First-principles data

1. Mg$_2$Si [Fm$\bar{3}$m]: HSE06 with spin-orbit coupling inversion energy by HSE06 (negative if inverted) 2.51 eV, band gap by HSE06 with spin-orbit coupling 0.55 eV, topological band gap by HSE06 0.00 eV
2. α-AuSe [C2/m]: HSE06 with spin-orbit coupling inversion energy by HSE06 (negative if inverted) 0.66 eV, band gap by HSE06 with spin-orbit coupling 0.00 eV, topological band gap by HSE06 0.00 eV
3. HfGa$_4$C$_4$ [P$\bar{3}$m1]: HSE06 with spin-orbit coupling inversion energy by HSE06 (negative if inverted) 1.21 eV, band gap by HSE06 with spin-orbit coupling 0.00 eV, topological band gap by HSE06 0.00 eV
4. Li3CuS2 [Ibam]: HSE06 with spin-orbit coupling inversion energy by HSE06 (negative if inverted) 3.11 eV, band gap by HSE06 with spin-orbit coupling 3.10 eV, topological band gap by HSE06 0.00 eV
5. Ga2PbTe [I-42d]: HSE06 with spin-orbit coupling inversion energy by HSE06 (negative if inverted) -0.84 eV
6. Bi$_3$SbTe$_2$ [C2/c]: HSE06 with spin-orbit coupling inversion energy by HSE06 (negative if inverted) -0.03 eV, band gap by HSE06 with spin-orbit coupling 0.00 eV, topological band gap by HSE06 0.00 eV
7. CuIn2AsS2 [I-4m2]: HSE06 with spin-orbit coupling inversion energy by HSE06 (negative if inverted) 0.63 eV
8. Ca2TeCl2 [R-3m]: HSE06 with spin-orbit coupling inversion energy by HSE06 (negative if inverted) 3.62 eV, band gap by HSE06 with spin-orbit coupling 2.98 eV, topological band gap by HSE06 0.00 eV
9. GeAsSe [C2/m]: HSE06 with spin-orbit coupling inversion energy by HSE06 (negative if inverted) 1.20 eV, band gap by HSE06 with spin-orbit coupling 0.96 eV, topological band gap by HSE06 0.00 eV
10. ZrGa4C4 [P-3m1]: HSE06 with spin-orbit coupling inversion energy by HSE06 (negative if inverted) 1.03 eV, band gap by HSE06 with spin-orbit coupling 0.00 eV, topological band gap by HSE06 0.00 eV
11. SrBiSe$_2$F [P4/nmm]: HSE06 with spin-orbit coupling inversion energy by HSE06 (negative if inverted) 3.45 eV, band gap by HSE06 with spin-orbit coupling 0.50 eV, topological band gap by HSE06 0.00 eV
12. ZnPt$_3$O$_6$ [Cmmm]: HSE06 with spin-orbit coupling inversion energy by HSE06 (negative if inverted) 1.12 eV, band gap by HSE06 with spin-orbit coupling 1.11 eV
13. Sb2Se [P-3m1]: HSE06 with spin-orbit coupling inversion energy by HSE06 (negative if inverted) -1.08 eV, topological band gap by HSE06 0.00 eV
14. K$_3$Au$_3$Sb$_2$ [R$\bar{3}$m]: HSE06 with spin-orbit coupling inversion energy by HSE06 (negative if inverted) 1.18 eV, band gap by HSE06 with spin-orbit coupling 1.18 eV, topological band gap by HSE06 0.00 eV
15. ZrSe$_3$ [P2$_1$/m]: HSE06 with spin-orbit coupling inversion energy by HSE06 (negative if inverted) 1.10 eV, band gap by HSE06 with spin-orbit coupling 0.52 eV, topological band gap by HSE06 0.00 eV
16. Si$_2$Te [Cmcm]: HSE06 with spin-orbit coupling inversion energy by HSE06 (negative if inverted) 0.43 eV, band gap by HSE06 with spin-orbit coupling 0.03 eV, topological band gap by HSE06 0.00 eV